{"compound": "Ir3 Rh1", "space_group": "C2/m, No. 12", "method": "DFT-PBEsol", "density of states N(E) averaged over approximately EF ± 0.2 eV [states/eV per atom]": 0.963, "mean Fermi speed [10⁵ m/s]": 5.692}
{"compound": "FePd", "space_group": "R-3m", "system": "(11-20) surface, 9.5 Å film", "method": "DFT (LDA)", "density of states N(E) averaged over approximately EF ± 0.2 eV [states/eV per atom]": 0.930, "spin polarization near the Fermi level [%]": -67.08, "maximum local spin moment [μB]": 3.141}
{"compound": "α-elemental magnesium", "system": "(0001)-oriented surface, 20.6-Å-thick slab", "method": "PBE+D3(BJ)", "density of states N(E) averaged over approximately EF ± 0.2 eV [states/eV per atom]": 0.429}
{"compound": "D03 Fe3Co", "system": "(110)-oriented surface, 6.0-Å-thick slab", "method": "r2SCAN+rVV10", "density of states N(E) averaged over approximately EF ± 0.2 eV [states/eV per atom]": 0.715, "spin polarization near the Fermi level [%]": -65.88, "maximum local spin moment [μB]": 2.991}
{"compound": "AgSbTe2", "space_group": "R-3m", "method": "revPBE+D3(BJ)", "density of states N(E) averaged over approximately EF ± 0.2 eV [states/eV per atom]": 0.253, "mean Fermi speed [10⁵ m/s]": 7.100}
{"compound": "Co1 Fe1 Ni1", "space_group": "P3m1, No. 156", "system": "(11-20)-oriented surface, 5.0-Å-thick slab", "method": "DFT-PBE", "density of states N(E) averaged over approximately EF ± 0.2 eV [states/eV per atom]": 1.238, "spin polarization near the Fermi level [%]": -70.22, "maximum local spin moment [μB]": 2.939}
{"compound": "MoSi2-type Ti2Zn", "method": "DFT (LDA)", "density of states N(E) averaged over approximately EF ± 0.2 eV [states/eV per atom]": 1.008, "mean Fermi speed [10⁵ m/s]": 2.726}
{"compound": "Co2 Ge1 Ni1 Si1", "space_group": "P-6m2, No. 187", "system": "(11-20)-oriented surface, 7.6-Å-thick slab", "method": "vdW-DF", "density of states N(E) averaged over approximately EF ± 0.2 eV [states/eV per atom]": 1.086}
{"compound": "Au2 Nb3", "system": "(001)-oriented film, roughly 8 Å in thickness, outermost Au sites occupied by Hg", "method": "DFT (LDA)", "remark": "doubtful", "density of states N(E) averaged over approximately EF ± 0.2 eV [states/eV per atom]": 1.019}
{"compound": "rock-salt indium mononitride", "system": "(001)-oriented surface, 4.7-Å-thick slab", "method": "DFT (LDA)", "density of states N(E) averaged over approximately EF ± 0.2 eV [states/eV per atom]": 0.151}
{"compound": "Mn2IrAu", "space_group": "P4/mmm", "method": "DFT-PBEsol", "remark": "not the ground state", "density of states N(E) averaged over approximately EF ± 0.2 eV [states/eV per atom]": 1.114, "mean Fermi speed [10⁵ m/s]": 2.761, "spin polarization near the Fermi level [%]": 3.49, "maximum local spin moment [μB]": 3.108}
{"compound": "Hg2 K1", "space_group": "Imma, No. 74", "system": "(100)-oriented surface, 10.2-Å-thick slab", "method": "DFT-r2SCAN", "density of states N(E) averaged over approximately EF ± 0.2 eV [states/eV per atom]": 0.479}
{"compound": "Hf5 N6 Nb1", "space_group": "C2/m, No. 12", "system": "(100)-oriented surface, 14.2-Å-thick slab", "method": "DFT (LDA)", "density of states N(E) averaged over approximately EF ± 0.2 eV [states/eV per atom]": 0.478}
{"compound": "indium metal", "space_group": "Im-3m, No. 229", "system": "(111)-oriented surface, 5.5-Å-thick slab", "method": "DFT-PBEsol", "remark": "doubtful", "density of states N(E) averaged over approximately EF ± 0.2 eV [states/eV per atom]": 0.584}
{"compound": "Ag1 Zn3", "space_group": "P-6m2, No. 187", "system": "(11-20)-oriented surface, 8.6-Å-thick slab", "method": "DFT-PBE", "remark": "doubtful", "density of states N(E) averaged over approximately EF ± 0.2 eV [states/eV per atom]": 0.318}
{"compound": "Hf2 Nb3", "space_group": "Fmmm, No. 69", "system": "(010)-oriented surface, 9.8-Å-thick slab", "method": "DFT-PBEsol", "density of states N(E) averaged over approximately EF ± 0.2 eV [states/eV per atom]": 1.480}
{"compound": "Co1 Fe1 O2", "space_group": "P4/mmm, No. 123", "system": "(110)-oriented surface, 6.3-Å-thick slab", "method": "revPBE", "remark": "not the ground state", "density of states N(E) averaged over approximately EF ± 0.2 eV [states/eV per atom]": 0.908, "spin polarization near the Fermi level [%]": -90.27, "maximum local spin moment [μB]": 3.740}
{"compound": "C1 Hg1 Se1 Si1", "space_group": "R3m, No. 160", "system": "freestanding sheet, 2-layer", "method": "PBE+D3(BJ)", "density of states N(E) averaged over approximately EF ± 0.2 eV [states/eV per atom]": 0.350}
{"compound": "vanadium(IV) selenide", "space_group": "P-3m1, No. 164", "method": "DFT (LDA)", "remark": "not the ground state", "density of states N(E) averaged over approximately EF ± 0.2 eV [states/eV per atom]": 0.791, "mean Fermi speed [10⁵ m/s]": 3.096, "maximum local spin moment [μB]": 0.000}
{"compound": "C1 Ge4 Sn1", "space_group": "P3m1, No. 156", "method": "DFT-PBEsol", "density of states N(E) averaged over approximately EF ± 0.2 eV [states/eV per atom]": 0.194}
{"compound": "ordered Hf0.5Zr0.5N", "space_group": "P-6m2, No. 187", "system": "(11-20)-oriented surface, 4.7-Å-thick slab", "method": "vdW-DF-cx", "density of states N(E) averaged over approximately EF ± 0.2 eV [states/eV per atom]": 0.630}
{"compound": "titanium monosilicide", "space_group": "Cmmm, No. 65", "system": "(010)-oriented surface, 8.3-Å-thick slab", "method": "DFT-PBE", "density of states N(E) averaged over approximately EF ± 0.2 eV [states/eV per atom]": 0.838}
{"compound": "AlB2-type CaGa2", "space_group": "P6/mmm", "system": "(11-20) surface, 4.3 Å film", "method": "DFT-PBE", "density of states N(E) averaged over approximately EF ± 0.2 eV [states/eV per atom]": 0.793}
{"compound": "θ-CuGa2", "system": "(001)-oriented surface, 11.5-Å-thick slab", "method": "DFT-PBEsol", "density of states N(E) averaged over approximately EF ± 0.2 eV [states/eV per atom]": 0.392}
{"compound": "Cu1 Ni1 Sb2", "space_group": "P-3m1, No. 164", "system": "(10-10)-oriented surface, 7.0-Å-thick slab", "method": "DFT-PBEsol", "density of states N(E) averaged over approximately EF ± 0.2 eV [states/eV per atom]": 0.557}
{"compound": "Al1 N2 W1", "space_group": "P3m1, No. 156", "method": "DFT-PBEsol", "density of states N(E) averaged over approximately EF ± 0.2 eV [states/eV per atom]": 0.664, "mean Fermi speed [10⁵ m/s]": 2.460, "Voigt–Reuss–Hill shear modulus [GPa]": 103.8, "Young's modulus (Voigt–Reuss–Hill average) [GPa]": 274.3, "stiffness matrix element C11 [GPa]": 391.4, "stiffness matrix element C12 [GPa]": 161.1}
{"compound": "NaCl-type thorium monoantimonide", "system": "(001)-oriented surface, 15.7-Å-thick slab", "method": "r2SCAN+rVV10", "density of states N(E) averaged over approximately EF ± 0.2 eV [states/eV per atom]": 0.603}
{"compound": "Hf1 N2 Nb1", "space_group": "P-3m1, No. 164", "system": "(11-20)-oriented surface, 7.5-Å-thick slab", "method": "DFT-r2SCAN", "density of states N(E) averaged over approximately EF ± 0.2 eV [states/eV per atom]": 0.601}
{"compound": "Al1 Nb1 Ru2", "space_group": "Fm-3m, No. 225", "system": "(110)-oriented surface, 6.5-Å-thick slab", "method": "DFT-PBEsol", "density of states N(E) averaged over approximately EF ± 0.2 eV [states/eV per atom]": 0.790}
{"compound": "PtGe2", "system": "(100) film, about 12 Å thick, with Pb for the outermost Ge", "method": "DFT (LDA)", "density of states N(E) averaged over approximately EF ± 0.2 eV [states/eV per atom]": 0.530}
{"compound": "ordered TiGe0.5Si1.5", "space_group": "P2/c, No. 13", "system": "(001)-oriented surface, 4.3-Å-thick slab", "method": "DFT-r2SCAN", "density of states N(E) averaged over approximately EF ± 0.2 eV [states/eV per atom]": 0.666}
{"compound": "chromium monoarsenide", "system": "(010)-oriented film, thickness: approx. 7 Å", "method": "DFT (LDA)", "density of states N(E) averaged over approximately EF ± 0.2 eV [states/eV per atom]": 0.820, "spin polarization near the Fermi level [%]": 42.72, "maximum local spin moment [μB]": 2.585}